Simulation summary

[PET-OMat-S (machine-learned potential)] Au8In in I4/mmm: volume = 18.3 Å³/atom